First-principles data

hexagonal Ti<sub>2</sub>VC<sub>3</sub> [P6<sub>3</sub>/mmc] by DFT (PBEsol) → bulk modulus B 287 GPa
monoclinic Ag<sub>2</sub>NOF<sub>7</sub> [P2<sub>1</sub>], (100) slab by r2SCAN+rVV10 → surface energy γ 0.17 J/m2
GaSn2Si2 [I-4] by r2SCAN+rVV10 → net magnetization 0.00 μB per atom
orthorhombic Sr<sub>2</sub>Ca<sub>3</sub>Si<sub>5</sub> [Cmcm], (010) slab by r2SCAN meta-GGA → surface energy γ 0.49 J/m2
PbLuMn2Te8 [P3m1] by r2SCAN+rVV10 → energy width of the hyperbolic regime 0.00 eV, metric chroma (C*) 4, L* 75, a* 2, b* value -4, plasma energy (minimum over polarisation directions) 0.25 eV
rhombohedral Zn<sub>3</sub>BeB<sub>6</sub>O<sub>13</sub> [R3m] by DFT (PBEsol) → net magnetization 0.00 μB per atom
orthorhombic Ta<sub>5</sub>W<sub>4</sub>B<sub>2</sub> [Cmmm], (101) slab by r2SCAN meta-GGA → workfunction 4.78 eV
rhombohedral Sr<sub>3</sub>Sc<sub>4</sub>O<sub>8</sub> [R-3m] by r2SCAN meta-GGA → volume 13.8 Å^3/atom